{"formula": "single-layer AlInSe2Te with the α-In2Se3 structure, layer sequence Se–Al–Te–In–Se from the bottom", "case": "polar initial geometry, 4-coordinated metal lower and 6-coordinated metal upper, then relaxed", "xc": "LDA", "remark": "not checked against measurements; the polar form is unstable; another form is lower than the polar one", "unit cell length a [Å]": 3.947}
{"formula": "α-In2Se3-type monolayer In2Se2Te (Se-In-Se-In-Te, bottom to top)", "case": "polar initial geometry, 4-coordinated metal lower and 6-coordinated metal upper, then relaxed", "xc": "PBEsol", "remark": "not checked against measurements", "unit cell length a [Å]": 4.131}
{"formula": "bilayer of BiTeI (I-Bi-Te from the bottom) on BiTeI (Te-Bi-I from the bottom) sliding from AbC AbC to AbC BcA stacking", "case": "stacking order: bottom → top, anions: uppercase", "xc": "LDA", "remark": "not checked against measurements", "cell parameter a (kept at the isolated-layer value) [Å]": 4.281, "interlayer slip barrier from AbC AbC stacking [meV per unit cell]": 22.10, "energy barrier per unit area for interlayer sliding away from AbC AbC stacking [meV/Å^2]": 1.392, "energy barrier for sliding out of AbC BcA stacking [meV per unit cell]": 15.38, "maximum interlayer shear stress for sliding out of AbC AbC stacking [MPa]": 277}
{"formula": "parallel-stacked bilayer CdCl2 sliding from AbC AbC to AbC BcA", "case": "stacking order: bottom → top, anions: uppercase", "xc": "optB86b-vdW", "remark": "not checked against measurements", "cell parameter a (kept at the isolated-layer value) [Å]": 3.819, "maximum interlayer shear stress for sliding out of AbC AbC stacking [MPa]": 252}
{"formula": "ZrSSe (S-Zr-Se from the bottom) on ZrSe2 bilayer as its top layer slides from the AbC AcB into the AbC BaC stacking", "case": "sites labeled bottom to top, uppercase for anions and lowercase for cations, strained to the same lattice parameter", "xc": "optB86b-vdW", "remark": "not checked against measurements", "unit cell length a [Å]": 3.735, "change in the electrostatic potential jump, upper minus lower vacuum [mV]": -97.2, "switchable 2D polarization (half the absolute change in out-of-plane dipole moment per unit area) [pC/m]": 0.430}
{"formula": "single-layer AgScP2S6 with the CuInP2S6 structure", "case": "relaxed from a polar starting point, upward polarization", "xc": "r2SCAN", "remark": "not checked against measurements; it has no polar well", "unit cell length a [Å]": 6.193, "thickness between the outermost atomic planes [Å]": 3.33, "change in electrostatic potential from the vacuum below to the vacuum above [V]": 0.000}
{"formula": "bilayer of α-In2Se3-type In2S3 (fourfold side up) on α-In2Se3-type In2S3 (fourfold side down) sliding from AbBcA BaCcB to AbBcA CbAaC stacking", "case": "under 8 GPa of vertical compressive stress, atomic planes lettered upward, capitals mark anions", "xc": "rev-vdW-DF2", "remark": "not checked against measurements; a layer's own planes slip at some shifts, so it may keep its form only by symmetry", "cell parameter a (kept at the isolated-layer value) [Å]": 3.891, "change in the electrostatic potential jump, upper minus lower vacuum [mV]": -60.2, "switchable 2D polarization (half the absolute change in out-of-plane dipole moment per unit area) [pC/m]": 0.267}